DFT results

At the RPA+rSE@PBEsol//r2SCAN+rVV10 level, NH$_{3}$ on the siloxane-terminated α-quartz SiO$_{2}$(0001) surface (molecular adsorbate, areal density 0.70 nm⁻²) (remark: not checked against measurements) shows an adsorbate binding energy E$_{b}$ (more negative = stronger binding) of -0.19 eV.